Simulation summary

cadmium mercury zinc selenide (Cd4HgZn3Se8) [Cm], neutral cadmium vacancy defect (Vac_{Cd}) (site 1 of 4), vs. pure elements, 32 atoms/cell
functional: r2SCAN+SOC
remark: doubtful: it includes the strain energy of another functional's geometry
ΔE_f: 3.4 eV

PtCu2Ni4 intermetallic [P-1]
functional: PBEsol
formation energy per atom: 0.0 eV per atom

AcZnPO(100) surface [P4/nmm], 14.3 Å slab
functional: SevenNet-l3i5 (machine-learned potential)
surface energy per unit area: 0.8 J/m2

Y2ZnIn, (110) film, about 8 Å thick, with Al for the outermost In
functional: HSE06
work function: 3.7 eV

scandium indium gallium nitride (ScInGaN3) [P3m1], neutral scandium vacancy defect (Vac_{Sc}) (site 1 of 2), supercell size: 36 atoms
functional: PBEsol
remark: doubtful: the moment doesn't fit the electron count, so bands are partly filled on this k-mesh
total spin magnetic moment of the cell: 2.84 μ_B
maximum spin magnetic moment on a single atom: 0.609 μ_B

barium magnesium arsenide (Ba2MgAs2) [Cmc21], substitutional cesium on the barium site (Cs_{Ba}) (7-fold site), 1 in every 12 substituted
functional: HSE06
calculated ε(lowest unoccupied) − ε(highest occupied): 0.000 eV

zirconium molybdenum selenide (ZrMoSe4), isolated sheet
functional: PBEsol
electron affinity: 5.5 eV

Co4AgAl5 intermetallic [P4/mmm]
functional: PBEsol
average volume per atom: 12 Å3/atom

Cu2In2Sb [C2/m]
functional: HSE06
DOS within ~0.4 eV of E_F: 0.319 states/eV per atom

AgGa2Se4 [P-42m], Li substituting for Ag, 1 in 4
functional: HSE06
DOS within ~0.4 eV of E_F: 0.370 states/eV per atom

Cd2Zn2S3Se [Amm2], substitutional phosphorus on the sulfur site (P_{S}) (site 2 of 2), 1 in every 12 substituted
functional: HSE06
remark: doubtful: it includes the strain energy of another functional's geometry
ΔE_sub: 2.8 eV

BaFeAl3 intermetallic [Pm-3m], substitutional copper on the iron site (Cu_{Fe}), 1 in every 7 substituted
functional: HSE06
remark: doubtful: it includes the strain energy of another functional's geometry
ΔE_sub: 0.4 eV

Fe3PtNi8 intermetallic [P2/m]
functional: r²SCAN
unit cell dimension a: 5.052 angstrom
unit-cell parameter b: 3.557 angstrom
cell parameter along the c axis: 7.974 angstrom

Rb5H3Cl2 [C2/m]
functional: HSE06
formation energy per atom: -0.9 eV per atom

RaAs2O6(10-11) surface [P-31m], 10.4 Å slab
functional: r2SCAN+D3(BJ)-ATM
calculated band gap: 3.6 eV

Eu2PBr [R-3m]
functional: HSE06
magnetic moment: 3.5 Bohr magnetons per atom

Ta2Nb4MoW5 intermetallic [Cm]
functional: r²SCAN
DOS within ~0.4 eV of E_F: 0.724 states/eV per atom
energy relative to the composition-weighted average of TaNb2Mo3 and TaNb2W3 in their P2/m forms: -0.343 meV/atom

In2TeSe [P-3m1], isolated sheet, N = 2 layers
functional: rev-vdW-DF2
electron affinity: 5.0 eV

Sr6N2OF3 [C2/m]
functional: AM05
average volume per atom: 19 Å3/atom

potassium strontium bromide (KSrBr3) [Cmcm]
functional: r²SCAN
calculated maximum gap around the Fermi energy: 5.072 eV
calculated ε(lowest unoccupied) − ε(highest occupied): 5.072 eV

famatinite (Cu3SbS4), substitutional phosphorus on the antimony site (P_{Sb}), 1 in every 4 substituted
functional: r²SCAN
DOS within ~0.4 eV of E_F: 0.190 states/eV per atom

HfNiGe2 [Pmn21], (100) surface, 3.9 Å film
functional: LDA
DOS within ~0.2 eV of E_F: 0.519 states/eV per atom

fluorite CaF2, substitutional niobium on the calcium site (Nb_{Ca}), 1 in every 8 substituted
functional: LDA
total spin magnetic moment of the cell: 1.004 μ_B
maximum spin magnetic moment on a single atom: 0.677 μ_B

Mo2S2SeTe [Cm], isolated sheet, N = 2 layers
functional: HSE06+D3
calculated band gap: 1.3 eV